formula & space group & system & theory & remark & result \\
\hline
AlN (101̄0) face with all top aluminum sites singly occupied by NH₂ and all top nitrogen sites singly occupied by hydrogen & - & N atom (in AlClH2N; bonded to 2 H and Al; accepting 2 H bonds from N, donating an H bond to N) of the adsorbed product of the step N-AlMeCl* + NH3 → N-AlCl(NH2)* + CH4 (earlier: AlMe2Cl monomer binds at N-H and loses Me as CH4), adsorption density 1.08 nm⁻² & HSE06 ΔSCF on r²SCAN+rVV10 geometries & not checked against measurements; the product may have lower forms & N 1s CLS relative to N coordinated to 3 H in an isolated NH₃ molecule -3.65 eV \\
wurtzite GaN & P63mc & Sn on Ga's site next to interstitial H, charge 0, atom: N with 3 Ga at 1.96 to 1.97 Å and 1 Sn at 2.11 Å, 2.1 Å from the defect & HSE06 ΔSCF on r²SCAN geometries & such values missed their lab check & ΔBE(N 1s) vs. defect-free bulk 0.22 eV \\
pristine Ru(0001) & - & N atom (bonded to 2 H and C, and to Ru of the surface) of intact adsorbed BuNH2, adsorption density 0.99 nm⁻² & PBEsol ΔSCF on r²SCAN+rVV10 geometries & not checked against measurements & core-level N 1s binding-energy shift (relative to N bonded to 2 H and C in gaseous BuNH2, after adding the adsorbate-free surface's work function) 0.08 eV \\
silanol-terminated SiO₂ (α-cristobalite, (101) face) with 4.9 single ≡Si–OH sites per nm² & - & N atom (in C6H18HfN3; bonded to 2 H and Hf; accepting an H bond from O) of the adsorbed product of the step O-Hf(NEtMe)3* + NH3 → O-Hf(NH2)(NEtMe)2* + HNEtMe (earlier: Hf(NEtMe)4 binds at O-H and loses NEtMe as HNEtMe), adsorption density 0.61 nm⁻² & PBEsol ΔSCF on r²SCAN+rVV10 geometries & not checked against measurements; the product may have lower forms & N 1s CLS relative to N coordinated to 3 H in an isolated NH₃ molecule -2.04 eV \\
SiO2 on Si3N4 & - & N atom (bonded to 4 Si at 1.79 to 1.83 Å; 1.8 Å from the defect's centre; 5.6 Å into the amorphous Si3N4 from the interface) at a Si dangling bond (backed by three N) (charge +1; 6.4 Å into the amorphous Si3N4 from the interface) in a stack & HSE06 ΔSCF & atoms' shifts narrowly missed their lab check; one small model of the interface & XPS binding-energy shift of N 1s from the same atom's defect-free value 2.12 eV \\
bare, unpassivated (1̄11) surface of the monoclinic polymorph of ZrO₂ & - & N atom (bonded to 2 C and Si, and to Zr of the surface; one of 2 alike) of intact adsorbed SiMe2(NMe2)2, adsorption density 0.75 nm⁻² & PBEsol ΔSCF on r²SCAN+rVV10 geometries & not checked against measurements & N 1s CLS (ref.: N bonded to 2 C and 1 Si in BDMADMS gas) 0.79 eV \\
clean Si(100)-p(2×2) with buckled dimers & - & N atom (bonded to 2 C and Si) of intact adsorbed SiH3(NiPr2), adsorption density 0.85 nm⁻² & PBEsol ΔSCF on r²SCAN+rVV10 geometries & not checked against measurements; at best metastable, as a reacted form is lower & N 1s XPS chemical shift vs. the N atom bonded to 2 C and Si in the free SiH₃(NiPr₂) molecule 0.00 eV \\
β-Si3N4 & P63/m & interstitial H, charge -1, atom: N with 3 Si at 1.68 to 1.74 Å, 2.1 Å from the defect & PBEsol ΔSCF on r²SCAN geometries & such values missed their lab check & N 1s binding energy shift with respect to the corresponding site in the pristine bulk -1.18 eV; N 1s core-level shift with respect to the site-averaged pristine bulk value -1.08 eV \\
bare monoclinic HfO2(-111) & - & N atom (bonded to H and 2 Si, and to Hf of the surface) of intact adsorbed SiMe3(NHSiMe3), coverage 0.76 per nm² & HSE06 ΔSCF on r²SCAN+rVV10 geometries & not checked against measurements; at best metastable, as a reacted form is lower & core-level N 1s binding-energy shift (relative to N bonded to H and 2 Si in gaseous SiMe3(NHSiMe3)) 0.66 eV \\
amorphous InGaZnO₄ bearing 6.9 OH groups per square nanometer & - & N atom (bonded to 2 C and Si, and to Zn of the surface) of intact adsorbed SiMe2(NMe2)2, adsorption density 0.86 nm⁻² & HSE06 ΔSCF on r²SCAN+rVV10 geometries & not checked against measurements; one small patch, and a learned potential made the glass; the surface is metastable, as it has a lower form; a bond of the surface opens & N 1s CLS (ref.: N bonded to 2 C and 1 Si in BDMADMS gas) 0.42 eV \\
TiN(111), with a full layer of O in the places of the next N, and H on one O in three & - & N atom (in C6H20N3Sn, which has no bond to the surface; bonded to H, 2 C and Sn; donating an H bond to O; one of 2 alike) of reacted Sn(NMe2)4 (split into C6H20N3Sn (with H2 from the slab, with no bond to the surface) and C2H7N (with H from the slab, with no bond to the surface)), coverage 1.08 per nm² & PBEsol ΔSCF on r²SCAN+rVV10 geometries & not checked against measurements; an idealized termination; other products may be lower; the hole is probably overscreened in this small cell & vacuum-referenced N 1s binding-energy shift (using the adsorbate-free surface work function) relative to N bonded to 2 C and Sn in gaseous Sn(NMe2)4 0.36 eV \\
amorphous Al2O3 with 7.2 OH per nm² & - & N atom (bonded to 3 C; one of 2 alike) of intact adsorbed 1,3-dimethylimidazol-2-ylidene, coverage 0.90 per nm² & r²SCAN ΔSCF on r²SCAN+rVV10 geometries & not checked against measurements; one small patch, and a learned potential made the glass; the surface is metastable, as it has a lower form & core-level N 1s binding-energy shift (relative to N bonded to 3 C in gaseous IMe) 0.91 eV; initial-state part of the N 1s shift (relative to N bonded to 3 C in gaseous IMe) 1.78 eV; final-state (screening) part of the N 1s shift (relative to N bonded to 3 C in gaseous IMe) -0.87 eV \\
polar-oriented Al₀.₂₅Ga₀.₇₅N with Si₃N₄ overlayers & - & N atom (bonded to 3 Si at 1.74 to 1.78 Å; 2.4 Å from the defect's centre; 5.7 Å into the amorphous Si3N4 from the interface at the metal face (0001) of Al0.25Ga0.75N) at interstitial H (charge -1; 4.9 Å into the amorphous Si3N4 from the interface at the metal face (0001) of Al0.25Ga0.75N) in a stack & PBEsol ΔSCF on HSE06 geometries & atoms' shifts narrowly missed their lab check; one small model of the interface; includes this model's interface dipole & N 1s BE shift (reference: mean line position inside defect-free Al₀.₂₅Ga₀.₇₅N) -0.79 eV; N 1s initial-state shift with respect to the average binding energy in the interior of the Al₀.₂₅Ga₀.₇₅N without the defect -1.34 eV; contribution of final-state effects to the nitrogen 1s XPS peak shift from the mean position inside the Al₀.₂₅Ga₀.₇₅N without the defect 0.55 eV \\
polar-oriented GaN with Si₃N₄ overlayers & - & mean line of the regular N atoms inside the amorphous Si3N4 in a stack & r²SCAN ΔSCF on HSE06 geometries & one small model of the interface; includes this model's interface dipole & N 1s core-level shift with respect to the mean binding energy in the GaN interior 0.16 eV \\